| crystal | symmetry | functional | result |
|---|---|---|---|
| cubic AuAgY2 | Fm-3m | r2SCAN | imaginary dielectric function ε_2 (interband only) at 3 eV 6.1; imaginary dielectric function ε_2 (interband only) at 5 eV 5.7 |
| tetragonal Ir2CrMg | P4/mmm | r2SCAN | imaginary dielectric function ε_2 (interband only) at 0.5 eV 38; imaginary dielectric function ε_2 (interband only) at 0.75 eV 30; imaginary dielectric function ε_2 (interband only) at 1 eV 34; imaginary dielectric function ε_2 (interband only) at 1.25 eV 41; imaginary dielectric function ε_2 (interband only) at 1.5 eV 46; imaginary dielectric function ε_2 (interband only) at 2 eV 32 |
| monoclinic RhPdTe4 | P2/m | r²SCAN+rVV10 | imaginary dielectric function ε_2 (interband only) at 0.5 eV 36; imaginary dielectric function ε_2 (interband only) at 0.75 eV 48; imaginary dielectric function ε_2 (interband only) at 1 eV 41; imaginary dielectric function ε_2 (interband only) at 1.25 eV 30; imaginary dielectric function ε_2 (interband only) at 1.5 eV 29; imaginary dielectric function ε_2 (interband only) at 2 eV 26 |
| Ba2ScHfS6 | Fm-3m | r²SCAN+rVV10 | imaginary dielectric function ε_2 (interband only) at 0.5 eV 3.4; imaginary dielectric function ε_2 (interband only) at 0.75 eV 0.75; imaginary dielectric function ε_2 (interband only) at 1 eV 0.24; imaginary dielectric function ε_2 (interband only) at 1.25 eV 0.08; imaginary dielectric function ε_2 (interband only) at 1.5 eV 0.02; imaginary dielectric function ε_2 (interband only) at 2 eV 1.1 |
| hexagonal GaSrSi | P6_3/mmc | r2SCAN | imaginary dielectric function ε_2 (interband only) at 3 eV 12; imaginary dielectric function ε_2 (interband only) at 5 eV 7.3 |
| Cu3Au2Si | Cm | r2SCAN | imaginary dielectric function ε_2 (interband only) at 0.5 eV 52; imaginary dielectric function ε_2 (interband only) at 0.75 eV 51; imaginary dielectric function ε_2 (interband only) at 1 eV 39; imaginary dielectric function ε_2 (interband only) at 1.25 eV 28; imaginary dielectric function ε_2 (interband only) at 1.5 eV 24; imaginary dielectric function ε_2 (interband only) at 2 eV 15 |
| orthorhombic Zn7AuCu5 | Imm2 | r2SCAN | imaginary dielectric function ε_2 (interband only) at 3 eV 9.3; imaginary dielectric function ε_2 (interband only) at 5 eV 4.8 |
| monoclinic NiAg2O2 | C2/m | r2SCAN | imaginary dielectric function ε_2 (interband only) at 3 eV 8.3; imaginary dielectric function ε_2 (interband only) at 5 eV 4.0 |
| monoclinic GaZnAu3Cu | P2_1/m | r2SCAN | imaginary dielectric function ε_2 (interband only) at 3 eV 8.9; imaginary dielectric function ε_2 (interband only) at 5 eV 5.0 |
| Ba2In4GaAl3 | P-4m2 | r2SCAN | imaginary dielectric function ε_2 (interband only) at 0.5 eV 40; imaginary dielectric function ε_2 (interband only) at 0.75 eV 31; imaginary dielectric function ε_2 (interband only) at 1 eV 21; imaginary dielectric function ε_2 (interband only) at 1.25 eV 23; imaginary dielectric function ε_2 (interband only) at 1.5 eV 28; imaginary dielectric function ε_2 (interband only) at 2 eV 28 |
| orthorhombic PtNi2Zr | Cmcm | r2SCAN | imaginary dielectric function ε_2 (interband only) at 3 eV 21; imaginary dielectric function ε_2 (interband only) at 5 eV 10 |
| hexagonal Co3Ti7 | P6_3mc | r2SCAN | imaginary dielectric function ε_2 (interband only) at 3 eV 22; imaginary dielectric function ε_2 (interband only) at 5 eV 8.1 |